HSE06 gives Sr₂SbH in P4/nmm a computed VBM–CBM gap of 1.45 eV.
HSE06 gives NaBeBO₃ in P1̄ a computed VBM–CBM gap of 6.65 eV.
HSE06 gives ZnAlBS₄ in I4̄ a computed VBM–CBM gap of 4.08 eV.
HSE06 gives Ce₂SnBr₈ in C2/m a computed VBM–CBM gap of 3.15 eV.